DFT results

PBE0-D3(BJ)/SMD//B3LYP-D4 gives H2O2 oxidation of the Ge–Ge linkage of Ge(GeH3)2F-GeH3 (a molecular model of germanium) in water (extra explicit H2O: 3, etchant: 1 mol/L, reaction type: multistep oxidation) (remark: this method missed its lab check; in ωB97M-V/SMD it lies below a neighboring minimum, so is no barrier from that side) a ΔG(separated reactants → TS1) for Ge-O formation with 2 H transfers at 25 °C of 71.1 kJ/mol.
PBEsol (partly with r2SCAN force constants) + T-matrix and Boltzmann transport gives Sn substituting for Al (Sn_Al) in sapphire (aluminum oxide) (q = +1, defect density 1×10²⁰ cm⁻³, without phonon-carrier scattering) (remark: the same calculation in r2SCAN missed its lab check on dopants that give free carriers; the defect's scattering is probably a little low) a lattice thermal conductivity perpendicular to the c axis at 300 K of 27.3 W/m-K and a κ_L ∥ c at 300 K of 27.3 W/m-K.
ωB97M-V//ωB97X-D3(BJ) gives the gas-phase ion-pair formation e⁻ + Co(CO)(NO)(SMe2) → Co(CO)(SMe2)⁺ + NO⁻ + e⁻ (remark: not checked against measurements; spin-contaminated) a thermochemical threshold at 0 K of 7.22 eV.
hybrid DFT (HSE06) gives interstitial C in monoclinic ZrO2 [P21/c] (charge -1, spin 1/2, about C1 symmetry, nucleus: O with 4 Zr at 2.13 to 2.34 Å, 2.62 Å from the atom with the most spin) (remark: this charge is never the stable one) a smallest-magnitude principal value of the ¹⁷O hyperfine tensor of -1.89 MHz, a ¹⁷O principal hyperfine coupling constant (middle by magnitude) of -2.06 MHz, a largest-magnitude principal value of the ¹⁷O hyperfine tensor of -10.9 MHz and a core-polarization contribution to the ¹⁷O isotropic hyperfine coupling constant of 2.00 MHz.
DFT-PBEsol predicts that an O vacancy in a TiN(001)/monoclinic HfO2(010)/TiN(001) stack (2.0 angstrom from the electrode's outer atomic plane at interface no. 1, bonding partners 3 Hf and 1 Ti, 9.4×10¹³ per square centimetre) (remark: one site in one model) has a number of electrons donated to the metal gate by the defect, Bader partitioning of 0.27.
hybrid DFT (HSE06) predicts that V_O containing one H in amorphous In_3Ga_1Zn_2O_x (Fermi level at E_c, μ referenced to ½E[O2] and ½E[H2]) (remark: a learned potential made the glass; not checked against measurements; some of its traps are shallow in r2SCAN, and may ionise in a larger cell) has a standard deviation of the defect formation energy across sites (q = -1) of 0.55 eV.
harmonic transition-state theory on rev-vdW-DF2 predicts that the reaction SiIN(C(CH3)(NCH3))(CH3)* → Me-amd* + SiI* on Si-terminated MnP-type RhSi(011) (axes b < a < c) (Me-amd: N,N'-dimethylacetamidinate) (remark: this method missed its lab check on barriers) has a log₁₀ of the forward rate constant k_f (s⁻¹) at 200 °C of 6.6, a log₁₀ of the forward rate constant k_f (s⁻¹) at 300 °C of 7.7 and a log₁₀ of the forward rate constant k_f (s⁻¹) at 400 °C of 8.5.
DD-RSH-CAM gives Si on Y's site in YAG (Y3Al5O12) [Ia-3d] (remark: a charge may not be stable; this method missed its lab check on levels) a ZPL (h⁺ capture at q = 0) of 5.84 eV, a relaxation energy E_rel (hole capture, initial charge 0) of 2.86 eV, a mean phonon energy of the q → q + 1 hole-capture transition with q = 0 of 47 meV, a lower-bound Huang-Rhys factor for capture of a hole by the defect with charge 0 of 60.7, a classical NMP hole-capture barrier (initial charge state 0) of 0.78 eV and an E_em (radiative h⁺ capture, initial charge 0) of 2.98 eV.
r2SCAN+rVV10 predicts that hydroxylated wurtzite ZnO(0001), with 5.6 bridging OH per nm², after adsorbing 7.4 HF per nm² (1.08 nm² cell) (remark: a rebuilt layer, which a real surface needn't reach; the polar slab has an unscreened field) has a mean net Bader charge before modification, lifted surface O atoms bonded to 2 added H atoms of -1.27 e, a mean Bader charge after the modification, lifted surface O bonded to 2 H of the added atoms of -1.26 e, an O–Zn bond length before modification, averaged over the intact back bonds of raised surface O bonded to 2 added H of 2.057 Å and an average length of the remaining back bonds to Zn on the modified surface, for lifted surface O binding 2 added H of 2.141 Å.
DFT (r2SCAN) predicts that an In atom (bonded to 5 O; 3.89 Å from the defect) at an O vacancy holding two H (charge 0; as two H on metals; the missing O was bonded to 3 In and 1 Zn; nearest metals In at 2.0 Å, In at 2.5 Å, Zn at 2.5 Å, In at 2.7 Å and In at 2.8 Å) in amorphous In-Ga-Zn oxide (In:Ga:Zn = 5:1:3) (remark: not checked against measurements; a learned potential made the glass; includes a lasting rearrangement of the glass; with the core hole its sign may differ) has an In 1s XPS binding energy shift (initial-state approximation) referenced to the mean of all In sites in the defect-free film of 0.58 eV and an initial-state In 1s core-level shift (CLS) from the same atom's binding energy in the pristine structure of 0.03 eV.
PBEsol on r2SCAN geometries predicts that W substituting for Co (W_Co) in cobalt disilicide (CoSi2) [#225] (element-rich limits at μ_i = μ_i(pure element) or where a vacancy formation energy reaches zero, other compounds neglected) (remark: not checked against measurements) has an E_sol(W), Co-rich, μ_W = E_bulk(W) of 3.48 eV and an E_sol(W), Si-rich, μ_W = E_bulk(W) of 1.75 eV.
hybrid DFT (HSE06) gives MoSe2 (2H, freestanding monolayer) with an in-plane pair of adjacent V_Se defects (remark: the spin is unsure; such sites, shapes and spins missed their lab check) a total magnetic moment (spin only) in charge state -2 of 2 Bohr magnetons.
DD-RSH-CAM predicts that a C interstitial (C_i) in ordered GeSe0.75S0.25 [#2] (alloy with an ordered atomic arrangement) (remark: a lower state may be missing; a further charge may be stable; this method missed its lab check) has a lowest stable defect charge state of -2 e.
RPBE//rev-vdW-DF2 gives SiBr3CH3* → SiBr2CH3* + Br* on W(110) (remark: the reactant is unbound in this method, so this means little) an activation barrier relative to the adsorbed reactant of 0.11 eV.
r2SCAN on r2SCAN+rVV10 geometries gives intact adsorbed GaMe3 on β-Si3N4 (0001) with surface densities of 6.0 nm⁻² for NH2 and 6.0 nm⁻² for NH (surface coverage 0.67 nm⁻²) a change in vacuum level on adsorption (after minus before) of 0.88 eV.
PBE0-D3(BJ)//ωB97X-D3(BJ) gives the gas-phase abstraction Ir(MeCp)(chd) + CH3 → Ir(cyclo[C(CH2)CHCHCHCH])(chd) + CH4 (chd: 1,3-cyclohexadiene) (remark: the same calculation in ωB97M-V missed its lab check on activation energies) a 298 K activation enthalpy for the doublet channel measured from the separated-reactant asymptote of 29.4 kJ/mol.
ωB97M-V/C-PCM//B3LYP-D4 gives the aqueous reaction SiF3-N(SiH3)2 + HF + H3O⁺ (Si–N cleavage, silicon nitride cluster model) (3 extra explicit H2O, [preassociated etchant] = 1 M, associative mechanism) (remark: this method missed its lab check; the change with temperature is unreliable; ωB97M-V's Si-N barriers are far below those from measured etch rates) a per-bond log10 TST rate (rate in s⁻¹) for 1 M preassociated etchant at T = 80 °C of 1.9.
rev-vdW-DF2 with HSE06 band edges predicts that Ta substituting for Ti (Ta_Ti) in tetragonal BTO (using elemental reference phases for the atomic chemical potentials) (remark: the perfect host is probably unstable at 0 K; not checked against measurements) has a formation energy with the Fermi level at midgap of -0.72 eV and an equilibrium charge state for a mid-gap Fermi level of 1 e.
B2GP-PLYP-D3(BJ)//ωB97X-D3(BJ) predicts that the dissociative attachment of a free electron to ZrFCl2 (gas phase, products ZrCl2⁻ and F) (remark: not checked against measurements) has a thermochemical threshold at 0 K of 5.35 eV.
PBE0-D3(BJ)//ωB97X-D3(BJ) predicts that the gas-phase dissociation Ru(CO)4(PF3) → Ru(CO)3(PF3) + CO (remark: not checked against measurements) has a BDE at 0 K of 1.57 eV.
rev-vdW-DF2 gives the reaction Rh(hfac)* → Rh(CF3C(O)CC(CF3)O)* + H* on Rh(111) (hfac: hexafluoroacetylacetonate) a carbon-hydrogen distance in the activated complex (bond being broken) of 1.60 Å, a ν_imag of the transition state (magnitude, slab frozen) of 859 cm⁻¹, a net Bader charge of the adsorbate at the transition state of -0.66 e and a ΔZPE‡ (forward) of -0.17 eV.
ωB97M-V/SMD//B3LYP-D4 with no outer waters predicts that aqueous-phase [Al(C6H5O7)(OH)(H2O)2]− (octahedral, singlet, ligand bound by 1 alcohol OH and 2 carboxyl O, protonated at coordinated alcohol O; ligand, in any protonation state: citrate) has a min. Wiberg BO for Al–O(carboxyl) of 0.39, a largest Wiberg index of the Al–O bonds to carboxyl donor atoms of 0.42, a Wiberg bond order from Al to the ligand's alcohol OH of 0.33, a bond order between aluminum and coordinated OH⁻ from Wiberg analysis of 0.58, a WBI_min(Al–OH2) of 0.31 and a maximum Al–OH₂ Wiberg bond index of 0.32.
ωB97M-V/SMD//B3LYP-D4 with 12 explicit outer waters and a learned potential's vibrations gives the aqueous conversion of [Ce(HO2)2(H2O)5]²⁺ (tricapped trigonal prismatic, singlet, ligand bound by 2 O and 2 OH, protonated at coordinated O ×2) to [Ce(HO2)2(H2O)6]²⁺ (bicapped square antiprismatic, singlet, ligand bound by 2 O and 2 OH, protonated at coordinated O ×2) (balanced by liquid water; ligand, in any protonation state: peroxide) (remark: not checked against measurements; unsure by about 10 kJ/mol) a ΔG° at 25 °C of 22.0 kJ/mol.
optB88-vdW//r2SCAN+rVV10 predicts that the reaction [C5H7O2]* + HfCl4 → Cl* + [C5H7O2]HfCl3* at a full inhibitor layer of acetylacetone (enol) (bound by Hacac → C5H7O2* + ½ H2; 2.7 per nm²), less one molecule per cell, on clean Co(0001) (supercell area of 1.47 nm²) (remark: not checked against measurements) has a reaction energy to the adsorbed products, relative to the separated reactants of -2.04 eV.
rev-vdW-DF2 predicts that adsorbed Mo(CH2CCH2) on Mo(321) has a shortest bond between an Mo atom of the adsorbate and an Mo atom of the surface of 2.38 Å, a shortest C-Mo distance (adsorbate C, surface Mo) of 2.19 Å, a shortest H-Mo distance (adsorbate H, surface Mo) of 2.16 Å, a maximum C-H bond length within the adsorbate of 1.14 Å, a maximum C–C bond distance in the adsorbate of 1.49 Å and an adsorbate Mo–C bond length of 2.45 Å.
r2SCAN-D4//ωB97X-D3(BJ) gives the gas-phase dissociation ReO3(OH) → ReO2(OH) + O (remark: not checked against measurements) a BDE at 0 K of 6.36 eV.
r2SCAN+rVV10 gives Y/Ce co-doped ZrO2 (6.25/3.12 cat.%, antipolar o-phase, Pbca) with 1.56% of its O sites vacant for charge balance (zero stress, one Zr29Y2CeO63 special quasirandom structure (SQS)) a smallest pseudocubic lattice constant of 5.070 Å, a pseudocubic lattice parameter b_pc, with a_pc ≤ b_pc ≤ c_pc of 5.131 Å and a longest pseudocubic axis of 5.277 Å.
RPBE//rev-vdW-DF2 predicts that atomic Ir adsorbed on Ir(211) precovered with 7.3 CO per nm² (A = 1.09 nm²) (remark: the same calculation in rev-vdW-DF2 missed its lab check on clean surfaces; the layer has a lower arrangement that the search missed) has a formation energy relative to the Ir bulk phase of 0.92 eV and an E_ads − E_ads(clean surface), positive if weaker of 0.45 eV.
rev-vdW-DF2//r2SCAN+rVV10 predicts that the reaction [C4H10O3P]H* + HfCl4 → [C4H10O3P]HfCl3* + HCl at a full inhibitor layer of butylphosphonic acid (bound by BuPO3H2 → PC4H10O3* + ½ H2; 5.7 per nm²), less one molecule per cell, on clean Ru(0001) (supercell area of 1.57 nm²) (remark: not checked against measurements; the reference layer relaxed to a lower form; the top may be a constrained point on the way into the layer) has a transition-state level, with the zero of energy at the separated reactants of 1.64 eV.
DFT (r2SCAN) gives a Ga antisite on the In site (Ga_In) in IGZO (InGaZnO4) [#10] (Ga and Zn arranged in rows, 0 charge state, 6-fold oxygen-coordinated In site, bond lengths 2.17 to 2.23 Å) (remark: such values missed their lab check) an initial-state O 1s core-level binding-energy shift relative to the perfect crystal, averaged over 4 atoms 2.0 Å from the defect center of 0.02 eV, an initial-state O 1s core-level binding-energy shift relative to the perfect crystal, averaged over 2 atoms 2.1 Å from the defect center of -0.03 eV, an initial-state O 1s core-level binding-energy shift relative to the perfect crystal, averaged over 2 atoms 3.4 Å from the defect center of 0.01 eV and an O 1s binding energy shift relative to defect-free bulk in the initial-state approximation (single atom 4.0 Å from the defect centre) of 0.04 eV.
PBEsol on r2SCAN geometries predicts that Mn substituting for Ti (Mn_Ti) in titanium mononitride (TiN) [#225] (element-rich limits at μ_i = μ_i(pure element) or where a vacancy formation energy reaches zero, other compounds neglected) (remark: not checked against measurements) has an E_sol(Mn), Ti-rich, μ_Mn = E_bulk(Mn) of 2.56 eV and an E_sol(Mn), N-rich, μ_Mn = E_bulk(Mn) of 0.02 eV.
DFT (r2SCAN) predicts that F on O's site next to a vacancy of Si in alpha-quartz SiO2 [P3221] (charge -3, C1 symmetry, local vibrational mode: the only one found about its light atoms, mainly a stretch of Si-F, in a phonon gap) (remark: its lab check passed, but had no case like this; further local modes may be missing) has a ²⁸Si→³⁰Si isotope shift of the harmonic frequency for one Si atom 1.57 Å from the defect's F of -13.9 cm⁻¹.